Simulation summary

rev-vdW-DF2 with HSE06 band edges predicts that H on As's site in CuAu-ordered GaAlAs2 (P-4m2) (an ordered alloy, with the pure elements as reservoirs) (remark: not checked against measurements) has a formation energy (E_F = E_g/2) of 2.78 eV and a lowest-formation-energy charge state at midgap of 0.00 e. r²SCAN+rVV10 with HSE06 band edges gives the Cl_{N} defect in h-BN (P63/mmc) (each chemical potential set to the energy per atom of the pure element) (remark: not converged with the cell's size; not checked against measurements) a formation energy (E_F = E_g/2) of 7.15 eV and a lowest-formation-energy charge state at midgap of 0.00 e. hybrid DFT (HSE06) gives the Co_{i} defect in tetragonal O2Zr (each chemical potential set to the energy per atom of the pure element) (remark: a lower state may be missing; a hybrid suits this metal reservoir poorly; not checked against measurements) a formation energy (E_F = E_g/2) of 1.09 eV, a lowest-formation-energy charge state at midgap of 2 e, a defect formation energy of the +6 charge state for E_F at the valence band edge of -11.54 eV, a defect formation energy of the +5 charge state for E_F at the valence band edge of -10.37 eV, a defect formation energy of the +3 charge state for E_F at the valence band edge of -6.90 eV and a defect formation energy of the +2 charge state for E_F at the valence band edge of -4.65 eV. r²SCAN with HSE06 band edges predicts that the Er_{Ga} defect in monoclinic ordered Ga0.125Al0.875N (Cm) (ordered structure, atoms exchanged with the bulk elements) (remark: the guest's 4f shell is frozen; not checked against measurements) has a formation energy (E_F = E_g/2) of -0.57 eV and a lowest-formation-energy charge state at midgap of 0.00 e. r²SCAN with HSE06 band edges gives the In_{Al} defect in monoclinic Al7BN8 (Cm) (chemically ordered alloy, 4b position with a first shell of 4 N at a mean radius of 1.90 Å, each μ fixed at its elemental-phase value) (remark: not checked against measurements) a formation energy (E_F = E_g/2) of 3.62 eV and a lowest-formation-energy charge state at midgap of 0.00 e. rev-vdW-DF2 with HSE06 band edges gives the Na_{Si} defect in 3C-CSi (F-43m) (each chemical potential set to the energy per atom of the pure element) (remark: not converged with the cell's size; not checked against measurements) a formation energy (E_F = E_g/2) of 7.24 eV and a lowest-formation-energy charge state at midgap of 0.00 e. hybrid DFT (HSE06) predicts that the K_{i} defect in rutile O2Sn (P42/mnm) (each chemical potential set to the energy per atom of the pure element) (remark: a lower state may be missing; not checked against measurements) has a formation energy (E_F = E_g/2) of 3.26 eV, a lowest-formation-energy charge state at midgap of 1 e and a defect formation energy of the +1 charge state for E_F at the valence band edge of 1.83 eV. hybrid DFT (HSE06) predicts that a vanadium atom occupying a lanthanum lattice site in A-type La2O3 (each chemical potential set to the energy per atom of the pure element) (remark: a hybrid suits this metal reservoir poorly; not checked against measurements) has a formation energy (E_F = E_g/2) of 2.35 eV, a lowest-formation-energy charge state at midgap of 1 e, a defect formation energy of the +2 charge state for E_F at the valence band edge of -2.75 eV, a defect formation energy of the +1 charge state for E_F at the valence band edge of -0.29 eV, a defect formation energy of the 0 charge state for E_F at the valence band edge of 2.74 eV and a defect formation energy of the -1 charge state for E_F at the valence band edge of 7.02 eV. rev-vdW-DF2 with HSE06 band edges predicts that the Cr_{Al} defect in monoclinic ordered In0.125Al0.875N (Cm) (chemically ordered alloy, 4b position with a first shell of 4 N at a mean radius of 1.89 Å, each μ fixed at its elemental-phase value) (remark: not checked against measurements) has a formation energy (E_F = E_g/2) of 2.84 eV and a lowest-formation-energy charge state at midgap of 1 e. rev-vdW-DF2 with HSE06 band edges predicts that Ni on Al's site in YAl3N4 (Cm) (an ordered alloy, on the 2a site with 4 N neighbours at a mean 1.96 Å, with the pure elements as reservoirs) (remark: not checked against measurements) has a formation energy (E_F = E_g/2) of 4.79 eV and a lowest-formation-energy charge state at midgap of -1 e. rev-vdW-DF2 with HSE06 band edges gives the Ag_{Ti} defect in anatase (O2Ti) (each chemical potential set to the energy per atom of the pure element) (remark: not checked against measurements) a formation energy (E_F = E_g/2) of 11.45 eV and a lowest-formation-energy charge state at midgap of -1 e. r²SCAN+rVV10 with HSE06 band edges predicts that the Cu_{i} defect in 2H-MoS2 (each chemical potential set to the energy per atom of the pure element) (remark: a lower state may be missing; not checked against measurements) has a formation energy (E_F = E_g/2) of 0.87 eV and a lowest-formation-energy charge state at midgap of 1 e. r²SCAN with HSE06 band edges gives the Si_{i} defect in beta-Ga2O3 (C2/m) (each chemical potential set to the energy per atom of the pure element) (remark: a lower state may be missing; an unsure finite-size correction; not checked against measurements) a formation energy (E_F = E_g/2) of -2.26 eV and a lowest-formation-energy charge state at midgap of 4 e. hybrid DFT (HSE06) predicts that the F_{P} defect in cubic AlP (each chemical potential set to the energy per atom of the pure element) (remark: not checked against measurements) has a formation energy (E_F = E_g/2) of -0.84 eV, a lowest-formation-energy charge state at midgap of 2 e, a defect formation energy of the +2 charge state for E_F at the valence band edge of -3.12 eV and a defect formation energy of the 0 charge state for E_F at the valence band edge of -0.75 eV. r²SCAN with HSE06 band edges predicts that the F_{i} defect in cubic Dy2O3 (Ia-3) (each chemical potential set to the energy per atom of the pure element) (remark: a lower state may be missing; the guest's 4f shell is frozen; not checked against measurements) has a formation energy (E_F = E_g/2) of -3.54 eV and a lowest-formation-energy charge state at midgap of -1 e. hybrid DFT (HSE06) gives the Cr_{Zn} defect in SeZn (each chemical potential set to the energy per atom of the pure element) (remark: a hybrid suits this metal reservoir poorly; not checked against measurements) a formation energy (E_F = E_g/2) of 0.76 eV, a lowest-formation-energy charge state at midgap of 0.00 e, a defect formation energy of the +1 charge state for E_F at the valence band edge of 0.27 eV, a defect formation energy of the 0 charge state for E_F at the valence band edge of 0.76 eV and a defect formation energy of the -1 charge state for E_F at the valence band edge of 2.90 eV. r²SCAN with HSE06 band edges gives the Ni_{i} defect in InN (each chemical potential set to the energy per atom of the pure element) (remark: an unsure finite-size correction; a lower state may be missing; not checked against measurements) a formation energy (E_F = E_g/2) of 1.04 eV and a lowest-formation-energy charge state at midgap of 2 e. r²SCAN+rVV10 with HSE06 band edges predicts that Sc on In's site in zinc-blende InAs (F-43m) (with the pure elements as reservoirs) (remark: not checked against measurements) has a formation energy (E_F = E_g/2) of -1.22 eV and a lowest-formation-energy charge state at midgap of 0.00 e. r²SCAN with HSE06 band edges gives the Cu_{Ti} defect in rhombohedral O6Pb2TiZr (R3m) (each chemical potential set to the energy per atom of the pure element) (remark: not checked against measurements) a formation energy (E_F = E_g/2) of 8.06 eV and a lowest-formation-energy charge state at midgap of -2 e. hybrid DFT (HSE06) predicts that Hf on Ta's site in Ta3N5 (Cmcm) (on the 4c site with 6 N neighbours at a mean 2.08 Å, with the pure elements as reservoirs) (remark: a hybrid suits this metal reservoir poorly; not checked against measurements) has a formation energy (E_F = E_g/2) of -0.52 eV, a lowest-formation-energy charge state at midgap of -1 e, a defect formation energy of the +3 charge state for E_F at the valence band edge of -2.43 eV and a defect formation energy of the -1 charge state for E_F at the valence band edge of 0.61 eV. r²SCAN with HSE06 band edges predicts that the Ge_{Ti} defect in tetragonal BaO3Ti (P4mm) (each chemical potential set to the energy per atom of the pure element) (remark: the perfect host is probably unstable at 0 K; not checked against measurements) has a formation energy (E_F = E_g/2) of 5.29 eV and a lowest-formation-energy charge state at midgap of 0.00 e. r²SCAN+rVV10 with HSE06 band edges gives the Ti_{W} defect in 2H-Se2W (each chemical potential set to the energy per atom of the pure element) (remark: not checked against measurements) a formation energy (E_F = E_g/2) of -1.40 eV and a lowest-formation-energy charge state at midgap of -1 e. hybrid DFT (HSE06) predicts that Bi on Ge's site in diamond-cubic Ge (Fd-3m) (with the pure elements as reservoirs) (remark: an unsure finite-size correction; not checked against measurements) has a formation energy (E_F = E_g/2) of 1.22 eV, a lowest-formation-energy charge state at midgap of 1 e and a defect formation energy of the +1 charge state for E_F at the valence band edge of 0.84 eV. r²SCAN with HSE06 band edges gives interstitial Na in wurtzite AlN (P63mc) (with the pure elements as reservoirs) (remark: a lower state may be missing; not checked against measurements) a formation energy (E_F = E_g/2) of 4.67 eV and a lowest-formation-energy charge state at midgap of 1 e.